Calculated properties

diamond-cubic Ge (Fd-3m), In on Ge's site next to Si on Ge's site, at the measured lattice, charge -1 by r2SCAN (remark: such values missed their lab check; one k-point can split like atoms by about 0.3 eV) → initial-state EB(defective) − EB(pristine) for Ge 2p, averaged over 3 atoms 3.0 Å from the defect center -0.28 eV, initial-state EB(defective) − EB(pristine) for Ge 2p, averaged over 3 atoms 3.2 Å from the defect center -0.67 eV, initial-state EB(defective) − EB(pristine) for Ge 2p, averaged over 5 atoms 4.1 Å from the defect center -0.14 eV, initial-state EB(defective) − EB(pristine) for Ge 2p, averaged over 2 atoms 4.2 Å from the defect center -0.26 eV, initial-state EB(defective) − EB(pristine) for Ge 2p, averaged over 3 atoms 5.0 Å from the defect center -0.19 eV